Simulation summary

At the a collision-limit estimate on CCSD(T)//PBE0-D3(BJ) level, the gas-phase reaction VEtCl3 → VCl3 + Et (remark: not checked against measurements; the program warned about an electronic state) shows a log10 of an upper bound on the high-pressure rate constant in s⁻¹ (200 °C) of -2.4, a log10 of an upper bound on the high-pressure rate constant in s⁻¹ (300 °C) of 1.4 and a log10 of an upper bound on the high-pressure rate constant in s⁻¹ (400 °C) of 4.0.